Calculated properties

We ran DFT-r2SCAN on Hf on B's site in zinc-blende BP [F-43m] (charge +1, Hf relaxed off the site) and found that its Hf displacement from the ideal lattice site is 0.88 Å.
When Ga-site Hf in gallium arsenide (defect charge of +1) is calculated with DFT-r2SCAN, the Hf displacement from the ideal lattice site is 0.00 Å.
When Si-site Hf in zinc-blende GeSi (ordered approximant, zero net defect charge) is calculated with DFT-r2SCAN, the Hf displacement from the ideal lattice site is 0.00 Å.
We ran DFT-r2SCAN on substitutional Hf in silicon (neutral, Hf relaxed off-center) and found that its Hf displacement from the ideal lattice site is 0.76 Å.